Simulation summary

formula, space group, functional, net moment [μB/atom]
orthorhombic BaNiO4Sr, Cmcm, GGA-PBEsol, 0.1